Q: What does GW (G₀W₀@r²SCAN) give for Mg2VO3 (P-3m1)?
A: The computed min. direct gap is 3.18 eV, the computed band gap with SOC is 2.92 eV, the spectral weight of the quasiparticle peak at the VBM is 0.71 and the spectral weight of the quasiparticle peak at the CBM is 0.82.

Task: estimate the r²SCAN+rVV10 result for C10H8Cl2O4 (P-1).
Answer: computed min. direct gap 3.55 eV